Computed values

Calculations on a Cu atom (in C5H7CuO2; bonded to 2 O, and to O of the surface) of the adsorbed product of the step O-H* + Cu(acac)2 → O-Cu(acac)* + Hacac on α-cristobalite SiO2(101) surface with 4.9 single silanol groups per nm² (at a coverage of 0.61/nm²) with r²SCAN ΔSCF on r²SCAN+rVV10 geometries (remark: not checked against measurements; the product may have lower forms; about the mean of a spin-split line; less sure for a transition metal in a compound) yield an initial-state part of the Cu 2p3/2 shift (relative to Cu bonded to 2 O and 2 C in gaseous Cu(hfac)(vtms)) of 1.42 eV.